[r2SCAN+rVV10 and r2SCAN] vacancy-ordered double perovskite SnRb2Br6 [Fm-3m]: dimensionless Fröhlich coupling strength for electrons = 2.84, e⁻ polaron binding energy = 40 meV, electron polaron effective mass = 0.58 mₑ, hole Fröhlich coupling constant = 6.15, average longitudinal optical (LO) phonon energy = 14 meV
[DFT-r2SCAN] AgInS2 [Pna21]: Ag-projected mean phonon frequency = 67 cm-1, In-projected mean phonon frequency = 123 cm-1, S-projected mean phonon frequency = 247 cm-1
[DFT-HSE06] YAlO3 [Pnma], O 1s core level: core-level-to-VBM binding energy difference = 526.62 eV
[DFT-r2SCAN] ScInO3 [R-3]: total (electronic + ionic) dielectric constant = 14.9